{"compound": "dipolar dissociation (DD) channel e⁻ + TaCl₂ → Cl⁻ + [TaCl]⁺ + e⁻ (gas phase)", "method": "PBE0-D3(BJ)//ωB97X-D3(BJ)", "remark": "not checked against measurements; a ground state's spin is unsure", "thermodynamic threshold energy at 0 K [eV]": 9.02}
{"compound": "gaseous AlH2Cl", "system": "name: chlorodihydridoaluminium", "method": "ωB97X-D3(BJ)", "Hirshfeld atomic charge of Al [e]": 0.52, "Hirshfeld (stockholder) charge of each H atom [e]": -0.15, "Hirshfeld atomic charge of Cl [e]": -0.22}